Computed values

## O-modified H:Si0.5Ge0.5(100)-(2×1) (0.8 O adsorbed per nm², initially one H per dimer atom), surface area of 1.23 nm² per cell
r²SCAN+rVV10 results
remark: a rebuilt layer, which a real surface needn't reach; one random arrangement of the alloy; this method missed its lab check on level shifts
highest occupied state of the slab's upper half relative to the vacuum level: -5.12 eV
E_CBM − E_vac for the slab's top half: -3.53 eV